Computed values

wurtzite GaN with compensating vacancies on 2.08% of the cation sites and compensating vacancies on 2.08% of the N sites, stress-free, Ga47N47 cell by PBEsol -> a-axis lattice constant 3.190 Å, c-axis lattice constant 5.198 Å
planar-constrained hexagonal h-AlN with 4.17% of the cations replaced by Mg and 4.17% by Zr, relaxed lattice parameters and positions (zero stress), one Al₄₄Mg₂Zr₂N₄₈ SQS, no configurational averaging by LDA (remark: not checked against measurements) -> total energy difference with respect to the wurtzite phase 144.7 meV per formula unit
F atom loss from gaseous AlF₃(C₂H₄) to form AlF₂(C₂H₄) by CCSD(T)//ωB97X-D3(BJ) (remark: not checked against measurements) -> bond dissociation energy (BDE) at 0 K 6.37 eV
La-doped monoclinic HfO₂ (P21/c) with La on 12.5% of cation sites and charge-compensating vacancies on 3.12% of O sites, relaxed lattice parameters and positions (zero stress), one Hf₂₈La₄O₆₂ SQS, no configurational averaging by LDA (remark: not checked against measurements) -> smallest of the three pseudocubic lattice parameters 5.135 Å, intermediate pseudocubic lattice constant 5.187 Å, longest edge of the pseudocubic cell 5.272 Å
one Na atom on a free-standing octahedral (1T) ZrS₂ monolayer missing one S atom from the upper face and a nearest S atom from the lower face, relaxed adsorption geometry by r²SCAN+rVV10 (remark: this method missed its lab check) -> out-of-plane distance from the center plane of the sheet 3.10 Å
Si0.5Ge0.5(100)-(2×1), with one H on each dimer atom, C atom (in C2H6N; bonded to 3 H and N; one of 2 alike) of reacted Sn(NMe2)4 (split into C6H18N3Sn (on Ge) and C2H6N (on Si)), coverage 0.82 per nm² by PBEsol ΔSCF on r²SCAN+rVV10 geometries (remark: its lab check passed, but had no case like this; one random arrangement of the alloy; other products may be lower) -> binding energy E_b of the carbon 1s level with respect to the vacuum level of the surface without adsorbates (calibrated to one measured line) 289.70 eV
6-atom Mo cluster on a free-standing MoS₂ monolayer with 1/16 of the top-layer S atoms removed, putative global minimum, unreacted with the surface by HSE06+D3(BJ)//r²SCAN+rVV10 (remark: the same calculation in r2SCAN+rVV10 missed its lab check; each separated part has a vacancy of its own; rests on an intact structure that is metastable against reacting with the surface; the program warned about an electronic state) -> fragmentation energy, N → 4 + 2 atoms, both fragments adsorbed -0.05 eV
dissociation of SiHOCH(CH₂N(CH₃)₂)(CH₃)* into SiOCH(CH₂N(CH₃)₂)(CH₃)* and H* on Ni-terminated δ-Ni₂Si(100) (cell axes b < a < c) by rev-vdW-DF2 (remark: not checked against measurements) -> reaction energy for separately adsorbed reactants and products -0.08 eV
pristine W(110), reaction [CHO2]* + HfCp(NMe2)3 → NMe2* + [CHO2]Hf(C5H5)(NMe2)2* (HfCp(NMe2)3 = (cyclopentadienyl)tris(dimethylamido)hafnium) at a full inhibitor layer of HCOOH (bound by HCOOH → CHO2* + ½ H2; 7.4 per nm²), less one molecule per cell,, 1.48 nm² surface unit cell, gas-phase pressure of 10 Pa by transition-state theory on optB88-vdW//r²SCAN+rVV10 (remark: not checked against measurements; an unconfirmed saddle; with estimated vibrations) -> log10 of the rate constant from the adsorbed state in s⁻¹ at 250 °C -17.6
gas-phase dissociative electron attachment e⁻ + AlCl(NHMe) → Al(NHMe) + Cl⁻ by r²SCAN-D4//ωB97X-D3(BJ) (remark: not checked against measurements) -> thermochemical onset at 0 K 0.09 eV
gaseous (tert-butylimido)tris(dimethylamido)tantalum (Ta(NtBu)(NMe2)3), Ta atom (bonded to 4 N), isolated molecule by HSE06 ΔSCF on r²SCAN+rVV10 geometries (remark: its lab check passed, but lacked some of these elements; its calibration, in a metal, may not carry over; less sure for a transition metal in a compound) -> Ta 4f7/2 BE (vs. E_vac, one-point calibration to experiment) 28.90 eV
pristine Ru(0001), inhibitor layer of butyltrihydroxysilane (bound by Si(nBu)(OH)3 → SiC4H11O3* + ½ H2), supercell area of 1.57 nm² by RPBE//r²SCAN+rVV10 (remark: r2SCAN+rVV10 missed its lab check on layers' densities and losses) -> incremental reaction energy per molecule from 3.8 to 4.4 molecules per nm² 0.42 eV, incremental reaction energy per molecule from 4.4 to 5.1 molecules per nm² 2.52 eV, incremental reaction energy per molecule from 5.1 to 5.7 molecules per nm² 3.14 eV
the reaction CNH2* → CNH* + H* on Al/Co-terminated CoAl(110) by rev-vdW-DF2 (remark: not checked against measurements) -> reaction energy for separately adsorbed reactants and products 0.01 eV
α-cristobalite SiO2(101) with 4.9 single silanols per nm², band of the O-H stretch of hydrogen-bonded OH bonded to Si (one mode per cell) at the reacting site after the step Hf-O-H* + ZrCl4 → Hf-O-ZrCl3* + HCl (earlier: HfCl4 binds at O-H and loses Cl as HCl, then H2O replaces the grafted group's Cl with OH, releasing HCl (three times)), 1.6 nm² cell by rev-vdW-DF2 (remark: such values missed their lab check in r2SCAN+rVV10; the product may have lower forms) -> harmonic frequency 3396 cm⁻¹
Si-doped m-Hf₀.₅Zr₀.₅O₂ (P21/c), 9.38 cat% Si, relaxed lattice parameters and positions (zero stress), one Zr₁₅Hf₁₄Si₃O₆₄ SQS, no configurational averaging by HSE06 (remark: not checked against measurements; the monoclinic phase is strongly distorted) -> calculated bandgap energy (counting any defect levels) 5.65 eV
RuAl(110) with 4.0 F per nm² on its terrace, etch step *AlF + *F → AlF2(g) (the Al is an adatom, and takes F from the terrace), cell area 1.00 nm² by r²SCAN+rVV10 (remark: r2SCAN+rVV10's magnetism here may be an artefact; the open-shell product is less sure) -> ΔZPE for the step to the separated products -0.04 eV